Calculated properties

According to PET-OMAD-S+D3(BJ) (machine-learned potential), monoclinic GaBr2I (C2/m, monoclinic) (under 4 GPa pressure) has a cell volume per atom of 28.0 A^3/atom.
At the HSE06 hybrid DFT level, tetragonal NaBaSb (P4/nmm, tetragonal) shows a calculated E_g of 1.03 eV.
At the PBEsol+D3(BJ) level, hcp metallic silver (under +0.75% shear between [11-20] and [0001]) shows an electronic density of states near the Fermi level (within about 0.2 eV) of 0.275 states/eV per atom, an average v_F of 13.36 10⁵ m/s, a total energy per atom referenced to zero strain of 0.018 meV/atom and a tangential stress of 0.160 GPa.
According to vdW-DF2, orthorhombic Fe2Co (Cmmm, orthorhombic) has a net spin moment of 2.29 Bohr magnetons per atom.
At the DFT (PBEsol) level, Cs2PbBrI3 (Immm) (+0.8% biaxial strain in the (001) plane) shows a ⟨ε_∞⟩ of 4.234 and a n_avg (long-wavelength limit, mean over directions) of 2.058.
According to r2SCAN meta-GGA, cubic NbCoNiAl (F-43m, cubic) (under 4.5 GPa pressure) has an electronic density of states near the Fermi level (within about 0.2 eV) of 0.678 states/eV per atom, an average v_F of 2.942 10⁵ m/s, a degree of spin polarisation around E_F of -53.63 % and a highest spin magnetic moment among all atomic sites of 1.397 μ_B.
At the r2SCAN meta-GGA level, tetragonal CdBe4S4Se (I-4m2, tetragonal) shows an enthalpy of formation of -1.04 eV atom⁻¹.
At the r2SCAN meta-GGA level, Be2SrAs2 (P-3m1) shows a cell volume per atom of 19.2 A^3/atom.
According to r²SCAN+rVV10, Li2CoSnS4 (I-42m) has a net spin moment of 0.38 Bohr magnetons per atom.
According to r2SCAN meta-GGA, tetragonal Li5PS (P4/mmm, tetragonal) (uniaxial strain ε = +1.6% along [001]) has an average strain perpendicular to the loading direction of -0.371 %.
According to r²SCAN+rVV10, monoclinic PtSBr2 (P21/m, monoclinic) ((100) in-plane biaxial strain of -2%) has a total energy per atom referenced to zero strain of 4.241 meV/atom and an average in-plane stress (tensile positive) of -1.396 GPa.
At the DFT (PBEsol) level, La4CSeS2 (P2/m) shows a B_0 of 87 GPa.
At the r2SCAN meta-GGA level, tetragonal YScSb2O8 (I-4m2, tetragonal) shows a calculated E_g of 3.00 eV.
According to DFT (PBEsol), tetragonal TiHfNiAu (P4mm, tetragonal) (cell parameters taken from TiTaNiAu) has a resistivity ρ at 300 K of 15.6 micro-ohm cm.
At the DFT-LDA level, cubic TiTaWAl (F-43m, cubic) (remark: doubtful) shows an average v_F of 2.147 10⁵ m/s.
At the r2SCAN meta-GGA level, tetragonal TaNbCo2Si2 (P-4m2, tetragonal) (remark: without LO-TO splitting) shows a top zone-centre optical mode of 382 1/cm.
At the BLYP level, tetragonal CaZnGa2Al (I-4m2, tetragonal) shows a cell volume per atom of 20.8 A^3/atom.
According to DFT (PBEsol), orthorhombic CdZn3SeTe3 (Amm2, orthorhombic) ((010) in-plane biaxial strain of +1%, no out-of-plane cell relaxation) (remark: without LO-TO splitting) has a top zone-centre optical mode of 190 1/cm.
According to AM05, tetragonal MnTiNbAu (P4mm, tetragonal) has a net spin moment of 0.64 Bohr magnetons per atom.
At the vdW-DF-C09 level, rhombohedral MgHgO2 (R-3m, rhombohedral) (uniaxial strain ε = -1.2% along [0001]) shows a cell volume per atom of 13.4 A^3/atom.
According to SOGGA11, trigonal Mn2PtNi9 (P-3m1, trigonal) has an enthalpy of formation of -0.10 eV atom⁻¹.
At the r²SCAN+SOC level, tetragonal Ru2Ga3 (I4/mmm, tetragonal) (remark: doubtful) shows an electronic density of states near the Fermi level (within about 0.2 eV) of 0.341 states/eV per atom.
According to rVV10, monoclinic PtGa2S4 (C2/m, monoclinic) (remark: doubtful: a missing or small moment may come from starting with too little spin, or none) has an enthalpy of formation of -0.54 eV atom⁻¹.
According to BEEF-vdW, hexagonal Mg3CdB8 (P6/mmm, hexagonal) has a cell volume per atom of 10.0 A^3/atom.